Simulation summary

Task: estimate the HSE06 on r2SCAN geometries result for an O atom (bonded to 1 In, 1 Ga and 2 Zn; 2.52 Å from the defect) at an O vacancy (charge +2; the missing O was bonded to 2 Ga and 2 Zn; nearest metals Ga at 2.1 Å, Zn at 2.2 Å, Zn at 2.3 Å, Ga at 2.3 Å and In at 3.4 Å) in amorphous InGaZnO4 (cooled at 3 K/ps) (remark: such values missed their lab check; a learned potential made the glass).
Answer: C_Q(¹⁷O) 1.15 MHz